DFT-r2SCAN run on orthorhombic BeIrSr (Imma) finished: formation energy = -0.05 eV per atom
PBE0 run on trigonal CdMgCs₂H₆ (P3̄m1) finished: formation energy = -0.13 eV per atom
DFT-r2SCAN run on orthorhombic NiBa₂Ge₃ (Fmmm) finished: formation energy = -0.58 eV per atom
DFT-PBE run on hexagonal ScHSe (P6₃/mmc) finished: formation energy = -1.19 eV per atom
DFT-r2SCAN run on hexagonal GaMo₂V₃C₄ (P6₃/mmc) finished: formation energy = -0.33 eV per atom
DFT-r2SCAN run on BaZn2BiP (Pnma) finished: formation energy = -0.66 eV per atom
r2SCAN+D4 run on triclinic P₂S₁₆ (P1) finished: formation energy = -0.01 eV per atom
r2SCAN+rVV10 run on hexagonal MnBa₃S₅ (P6₃/m) finished: formation energy = -1.89 eV per atom
r2SCAN+rVV10 run on chalcostibite copper antimony disulfide (Pnma) finished: formation energy = -0.23 eV per atom; vs measured: formation enthalpy = -119 kJ/mol (298 K, EMF)
DFT-r2SCAN run on cubic InCuNiMg (F4̄3m) finished: formation energy = -0.14 eV per atom
DFT-r2SCAN run on rhombohedral HfZnN₂ (R3̄m) finished: formation energy = -1.00 eV per atom
DFT-r2SCAN run on hexagonal PtUAs (P6₃mc) finished: formation energy = -1.00 eV per atom
DFT-r2SCAN run on tetragonal ThOTe (thorium oxytelluride) (P4/nmm) finished: formation energy = -2.90 eV per atom
DFT-r2SCAN run on rhombohedral Y₃Gd₂P₄ (R3̄m) finished: formation energy = -1.62 eV per atom
DFT-r2SCAN run on rhombohedral PbBa₂SbO₆ (R3̄) finished: formation energy = -2.17 eV per atom
DFT-r2SCAN run on hexagonal CrCl₃ (chromium(III) chloride) (P6₃/mcm) finished: formation energy = -1.50 eV per atom; vs measured: CrCl3 (hexagonal): formation enthalpy = -563.2 kJ/mol (298 K)
DFT-r2SCAN run on cubic AgMg₃ (Pm3̄n) finished: formation energy = -0.04 eV per atom
r2SCAN+U run on double perovskite CrMnLa₂O₆ finished: formation energy = -3.08 eV per atom
DFT-r2SCAN run on SrIn4 (P21/c) finished: formation energy = -0.35 eV per atom
r2SCAN+U run on trigonal AlNaSiO₄ (P3̄) finished: formation energy = -3.03 eV per atom; vs measured: AlNaSiO4 (carnegieite): formation enthalpy = -2104.3 kJ/mol (298 K)
rev-vdW-DF2 run on rhombohedral WTeS (R3m) finished: formation energy = -0.39 eV per atom
DFT-r2SCAN run on cubic K₂BeF₄ (potassium tetrafluoroberyllate) (Fd3̄m) finished: formation energy = -3.16 eV per atom
DFT-r2SCAN run on rhombohedral HgPbO₃ (R3c) finished: formation energy = -0.71 eV per atom
DFT-r2SCAN run on monoclinic Ba₄NI₂Cl₃ (C2) finished: formation energy = -2.15 eV per atom
DFT-r2SCAN run on Li2ScTl (R-3m) finished: formation energy = -0.26 eV per atom
DFT-r2SCAN run on monoclinic TcNbO₄ (P2₁) finished: formation energy = -2.31 eV per atom
r2SCAN+rVV10 run on ScGeF5 (Ama2) finished: formation energy = -3.35 eV per atom
r2SCAN+D4 run on tetragonal C₅N₄Cl₈ (I4̄) finished: formation energy = 0.16 eV per atom
DFT-r2SCAN run on tetragonal W₄GeSi (I422) finished: formation energy = 0.12 eV per atom
DFT-r2SCAN run on cubic RhH₂ (rhodium dihydride) (Fm3̄m) finished: formation energy = 0.00 eV per atom
DFT-r2SCAN run on hexagonal TaLi₂B₄H₂ (P6/mmm) finished: formation energy = -0.30 eV per atom
r2SCAN+rVV10 run on tetragonal RaIBr (P4/nmm) finished: formation energy = -2.30 eV per atom